DFT results

Crystal; Case; Functional; Remark; Bond dissociation energy at 0 K [eV]
the gas-phase dissociation SnMe2I → SnMe2 + I; -; B2GP-PLYP-D3(BJ)//ωB97X-D3(BJ); not checked against measurements; 1.86
the gas-phase dissociation Sn(O)Me2 → Sn(O)Me + CH3; -; ωB97M-V//ωB97X-D3(BJ); not checked against measurements; 2.31
removal of SH from gaseous Mg(SH)2 to leave Mg(SH); -; r2SCAN-D4//ωB97X-D3(BJ); not checked against measurements; 3.45
gas-phase dissociation GeF(dmamp) → GeF + dmamp; dmamp: 1-dimethylamino-2-methyl-2-propoxo; ωB97M-V//ωB97X-D3(BJ); not checked against measurements; 4.73
gas-phase dissociation SnMe(NH2)3 → Sn(NH2)3 + CH3; -; ωB97M-V//ωB97X-D3(BJ); not checked against measurements; 2.82
Br atom loss from gaseous WOBr to form WO; -; ωB97M-V//ωB97X-D3(BJ); "not checked against measurements; a ground state's spin is unsure"; 3.70
the gas-phase dissociation GeClI2 → GeClI + I; -; ωB97M-V//ωB97X-D3(BJ); not checked against measurements; 0.82
O atom loss from gaseous SbOBr to form SbBr; -; PBE0-D3(BJ)//ωB97X-D3(BJ); not checked against measurements; 4.22
gas-phase dissociation SnH(NMe2)2 → Sn(NMe2)2 + H; -; PBE0-D3(BJ)//ωB97X-D3(BJ); not checked against measurements; 1.19
the gas-phase dissociation WF5(OH) → WF4(OH) + F; -; r2SCAN-D4//ωB97X-D3(BJ); not checked against measurements; 5.14
removal of C2H4 from gaseous AlCl3(C2H4) to leave AlCl3; -; r2SCAN-D4//ωB97X-D3(BJ); not checked against measurements; 0.58
gas-phase dissociation AlMe(OAc) → Al(OAc) + CH3; -; ωB97M-V//ωB97X-D3(BJ); not checked against measurements; 1.71